Computed values

[rev-vdW-DF2] the reaction Co(CH2CHCH2)(CO)* → Co(CO)* + CH2CHCH2* on Al/Co-terminated CoAl(110) (remark: a structure isn't fully relaxed): Co-C separation at the saddle point for the dissociating bond = 2.44 Å, magnitude of the TS imaginary frequency with the slab atoms held fixed = 58 1/cm, Q_ads^TS (Bader, net) = -1.12 e, ZPE correction to E_a,fwd = -0.03 eV
[rev-vdW-DF2] reaction Co(Cp)* → Co* + (Cp)* on Co(0001) (remark: the saddle has no imaginary mode on a rigid slab): Co-C separation at the saddle point for the dissociating bond = 2.63 Å, Q_ads^TS (Bader, net) = -0.45 e, ZPE correction to E_a,fwd = -0.11 eV
[rev-vdW-DF2] reaction CoCp(CO)2* → Co(CO)2* + (Cp)* on Si-terminated CoSi2(111) (remark: DFT didn't follow the whole path): Co-C separation at the saddle point for the dissociating bond = 2.05 Å, magnitude of the TS imaginary frequency with the slab atoms held fixed = 73 1/cm, Q_ads^TS (Bader, net) = -0.75 e, ZPE correction to E_a,fwd = -0.10 eV